Q: What does DFT-PBEsol give for CuAu-ordered Al$_{0.5}$Ga$_{0.5}$N?
A: The polycrystalline shear modulus in the Voigt-Reuss-Hill approximation is 112.1 GPa, the E$_{Hill}$ is 282.3 GPa, the highest Γ-point phonon frequency of the simulation cell is 700.6 cm^-1, the alloy formation enthalpy from the F$\bar{4}$3m parent compounds GaN and AlN is 1.487 meV/atom, the Poisson's ratio (Voigt–Reuss–Hill average) is 0.259 and the aggregate compressional wave velocity V$_P$ is 8.526 km s⁻¹.

Task: estimate the PET-OMAD-S (machine-learned potential) result for rhombohedral AuCa$_2$P (No. 160).
Answer: polycrystalline shear modulus in the Voigt-Reuss-Hill approximation 18.55 GPa, E$_{Hill}$ 48.38 GPa, C$_{11}$ 65.67 GPa, C$_{12}$ 33.58 GPa, C$_{13}$ 26.88 GPa and C$_{33}$ 65.14 GPa

Q: What does DFT-PBEsol give for Na2Al2STeSe2 (C2)?
A: The polycrystalline shear modulus in the Voigt-Reuss-Hill approximation is 8.55 GPa, the E$_{Hill}$ is 23.34 GPa, the Poisson's ratio (Voigt–Reuss–Hill average) is 0.365, the aggregate compressional wave velocity V$_P$ is 3.498 km s⁻¹ and the transverse acoustic velocity v$_T$ in polycrystalline form is 1.615 km s⁻¹.

Q: What does MACE-MPA-0 (machine-learned potential) give for cubic ScSrBa$_2$ (No. 216)?
A: The polycrystalline shear modulus in the Voigt-Reuss-Hill approximation is 4.48 GPa, the E$_{Hill}$ is 12.24 GPa, the C$_{11}$ is 17.39 GPa, the C$_{12}$ is 14.17 GPa, the C$_{44}$ is 8.61 GPa and the Poisson's ratio (Voigt–Reuss–Hill average) is 0.366.

Task: estimate the DFT-PBEsol result for Al6AsN5 (P31m).
Answer: polycrystalline shear modulus in the Voigt-Reuss-Hill approximation 93.14 GPa, E$_{Hill}$ 235.4 GPa, highest Γ-point phonon frequency of the simulation cell 711.6 cm^-1, alloy formation enthalpy from the P63mc parent compounds AlN and AlAs 153.0 meV/atom, Poisson's ratio (Voigt–Reuss–Hill average) 0.264 and aggregate compressional wave velocity V$_P$ 9.033 km s⁻¹

Task: estimate the MACE-MPA-0 (machine-learned potential) result for rhombohedral Cu$_2$SrGe (No. 166).
Answer: polycrystalline shear modulus in the Voigt-Reuss-Hill approximation 26.27 GPa, E$_{Hill}$ 65.94 GPa, C$_{11}$ 132.6 GPa, C$_{12}$ 44.39 GPa, C$_{13}$ 8.01 GPa and C$_{33}$ 61.22 GPa

Task: estimate the PET-MAD-S 1.6 (machine-learned potential) result for tetragonal In$_2$GeTe (No. 122).
Answer: polycrystalline shear modulus in the Voigt-Reuss-Hill approximation 19.84 GPa, E$_{Hill}$ 51.85 GPa, C$_{11}$ 59.81 GPa, C$_{12}$ 36.22 GPa, C$_{13}$ 36.26 GPa and C$_{33}$ 65.02 GPa

Task: estimate the MACE-MPA-0 (machine-learned potential) result for orthorhombic Al$_6$InP$_7$ (No. 44).
Answer: polycrystalline shear modulus in the Voigt-Reuss-Hill approximation 42.50 GPa, E$_{Hill}$ 110.5 GPa, Poisson's ratio (Voigt–Reuss–Hill average) 0.300, theoretical Vickers hardness (H$_v$, empirical model) 6.418 GPa, aggregate compressional wave velocity V$_P$ 7.390 km s⁻¹ and transverse acoustic velocity v$_T$ in polycrystalline form 3.948 km s⁻¹

Task: estimate the MACE-MPA-0 (machine-learned potential) result for HfNi2Cu (I4/mmm).
Answer: polycrystalline shear modulus in the Voigt-Reuss-Hill approximation 69.86 GPa, E$_{Hill}$ 183.8 GPa, C$_{11}$ 226.5 GPa, C$_{12}$ 117.4 GPa, C$_{13}$ 142.4 GPa and C$_{33}$ 239.9 GPa

Task: estimate the SevenNet-0 (machine-learned potential) result for CsSnO6I (P312).
Answer: polycrystalline shear modulus in the Voigt-Reuss-Hill approximation 16.64 GPa, E$_{Hill}$ 42.92 GPa, C$_{11}$ 115.7 GPa, C$_{12}$ 57.69 GPa, C$_{13}$ 10.28 GPa and C$_{33}$ 24.29 GPa

Q: What does MACE-MPA-0+D3(BJ) (machine-learned potential) give for orthorhombic Hf$_2$N$_2$Te (No. 71)?
A: The polycrystalline shear modulus in the Voigt-Reuss-Hill approximation is 43.54 GPa, the E$_{Hill}$ is 116.3 GPa, the Poisson's ratio (Voigt–Reuss–Hill average) is 0.336, the aggregate compressional wave velocity V$_P$ is 4.359 km s⁻¹, the transverse acoustic velocity v$_T$ in polycrystalline form is 2.166 km s⁻¹ and the Debye temperature (elastic) is 274.4 K.

Task: estimate the SevenNet-0 (machine-learned potential) result for monoclinic Ga$_2$CaSiPN$_3$ (No. 8).
Answer: polycrystalline shear modulus in the Voigt-Reuss-Hill approximation 27.72 GPa, E$_{Hill}$ 75.26 GPa, highest Γ-point phonon frequency of the simulation cell 707.4 cm^-1, Poisson's ratio (Voigt–Reuss–Hill average) 0.357, aggregate compressional wave velocity V$_P$ 5.553 km s⁻¹ and transverse acoustic velocity v$_T$ in polycrystalline form 2.617 km s⁻¹

Q: What does DFT-HSE06 give for orthorhombic ordered Al$_{1.5}$Ga$_{0.5}$NP (No. 35)?
A: The polycrystalline shear modulus in the Voigt-Reuss-Hill approximation is 74.03 GPa, the E$_{Hill}$ is 186.4 GPa, the highest Γ-point phonon frequency of the simulation cell is 555.7 cm^-1, the Poisson's ratio (Voigt–Reuss–Hill average) is 0.259, the theoretical Vickers hardness (H$_v$, empirical model) is 11.18 GPa and the aggregate compressional wave velocity V$_P$ is 8.253 km s⁻¹.

Task: estimate the SevenNet-l3i5 (machine-learned potential) result for LiLuAg (P-62m) (remark: doubtful: it relaxed to a cell whose proportions differ from the given one's by over 8%).
Answer: polycrystalline shear modulus in the Voigt-Reuss-Hill approximation 17.28 GPa, E$_{Hill}$ 46.77 GPa, C$_{11}$ 67.79 GPa, C$_{12}$ 36.46 GPa, C$_{13}$ 48.36 GPa and C$_{33}$ 85.62 GPa

Task: estimate the SevenNet-l3i5 (machine-learned potential) result for monoclinic Al$_2$PdNiTa$_2$ (No. 12).
Answer: polycrystalline shear modulus in the Voigt-Reuss-Hill approximation 67.76 GPa, E$_{Hill}$ 180.9 GPa, Poisson's ratio (Voigt–Reuss–Hill average) 0.335, aggregate compressional wave velocity V$_P$ 5.061 km s⁻¹, transverse acoustic velocity v$_T$ in polycrystalline form 2.523 km s⁻¹ and Debye temperature (elastic) 340.9 K

Q: What does PET-OMAD-S (machine-learned potential) give for monoclinic Al$_3$InN$_3$Sb (No. 6)?
A: The polycrystalline shear modulus in the Voigt-Reuss-Hill approximation is 43.12 GPa, the E$_{Hill}$ is 110.1 GPa, the Poisson's ratio (Voigt–Reuss–Hill average) is 0.276, the aggregate compressional wave velocity V$_P$ is 5.352 km s⁻¹, the transverse acoustic velocity v$_T$ in polycrystalline form is 2.976 km s⁻¹ and the Debye temperature (elastic) is 397.2 K.

Q: What does rVV10 give for rhombohedral Sn$_2$CaBr$_6$ (No. 166)?
A: The polycrystalline shear modulus in the Voigt-Reuss-Hill approximation is 8.34 GPa, the E$_{Hill}$ is 21.76 GPa, the C$_{11}$ is 35.48 GPa, the C$_{12}$ is 13.01 GPa and the C$_{13}$ is 13.13 GPa.

Q: What does SevenNet-l3i5 (machine-learned potential) give for rhombohedral ScRbK$_2$I$_6$ (No. 146)?
A: The polycrystalline shear modulus in the Voigt-Reuss-Hill approximation is 2.09 GPa, the E$_{Hill}$ is 5.72 GPa, the C$_{11}$ is 9.73 GPa, the C$_{12}$ is 6.37 GPa, the C$_{13}$ is 5.92 GPa and the C$_{33}$ is 8.21 GPa.

Task: estimate the PET-OMAD-S+D3(BJ) (machine-learned potential) result for trigonal ordered Mg$_2$Sn$_{0.5}$Si$_{0.5}$O$_4$ (No. 156).
Answer: polycrystalline shear modulus in the Voigt-Reuss-Hill approximation 52.32 GPa, E$_{Hill}$ 136.3 GPa, C$_{11}$ 166.2 GPa, C$_{12}$ 78.41 GPa, C$_{13}$ 65.11 GPa and C$_{33}$ 318.5 GPa

Q: What does PET-OMAD-S (machine-learned potential) give for hexagonal RbBC (No. 194)?
A: The polycrystalline shear modulus in the Voigt-Reuss-Hill approximation is 110.7 GPa, the E$_{Hill}$ is 256.7 GPa, the C$_{11}$ is 395.3 GPa, the C$_{12}$ is 70.82 GPa, the C$_{13}$ is -1.68 GPa and the C$_{33}$ is 251.8 GPa.

Task: estimate the PET-OMat-S (machine-learned potential) result for trigonal In$_3$Sc$_2$YN$_6$ (No. 156).
Answer: polycrystalline shear modulus in the Voigt-Reuss-Hill approximation 94.98 GPa, E$_{Hill}$ 239.2 GPa, C$_{11}$ 321.7 GPa, C$_{12}$ 102.7 GPa, C$_{13}$ 82.87 GPa and C$_{33}$ 312.1 GPa

Task: estimate the PET-MAD-S 1.6 (machine-learned potential) result for trigonal Ga$_2$Ag$_2$LaMg (No. 164).
Answer: polycrystalline shear modulus in the Voigt-Reuss-Hill approximation 26.83 GPa, E$_{Hill}$ 71.37 GPa, C$_{11}$ 125.6 GPa, C$_{12}$ 55.93 GPa, C$_{13}$ 42.03 GPa and C$_{33}$ 103.9 GPa

Q: What does DFT-PBEsol give for monoclinic ordered Ga$_{0.5}$Al$_{0.5}$Sb (No. 10)?
A: The polycrystalline shear modulus in the Voigt-Reuss-Hill approximation is 25.89 GPa, the E$_{Hill}$ is 66.20 GPa, the Poisson's ratio (Voigt–Reuss–Hill average) is 0.278, the theoretical Vickers hardness (H$_v$, empirical model) is 3.910 GPa, the aggregate compressional wave velocity V$_P$ is 4.188 km s⁻¹ and the transverse acoustic velocity v$_T$ in polycrystalline form is 2.321 km s⁻¹.
Experimentally, Ga0.5Al0.5Sb (alloy, F-43m) has a Knoop hardness of 3.29 GPa (polycrystal).

Q: What does PET-MAD-S 1.6 (machine-learned potential) give for cubic IrGe (No. 198)?
A: The polycrystalline shear modulus in the Voigt-Reuss-Hill approximation is 59.24 GPa, the E$_{Hill}$ is 160.8 GPa, the C$_{11}$ is 259.6 GPa, the C$_{12}$ is 152.5 GPa, the C$_{44}$ is 63.37 GPa and the Poisson's ratio (Voigt–Reuss–Hill average) is 0.358.